1. BaHfSe3 (P63/mmc), keeping the BaTiSe3 lattice: r²SCAN average distance from each atom to its closest neighbor 2.810 Å, average of the 6 shortest interatomic distances from the Hf site 2.627 Å
2. Yb3PbC (Pm-3m): r²SCAN (remark: doubtful: two programs disagree under PBEsol) average distance from each atom to its closest neighbor 2.670 Å, a-axis lattice constant 4.932 Å, average of the 12 shortest interatomic distances from the Pb site 3.488 Å